Computed values

compound  symmetry  system  method  N(E) within ~0.2 eV of E_F [states/eV per atom]
TaNbW2Mo2  Amm2  +1.6% biaxial strain in the (100) plane  PBE  0.488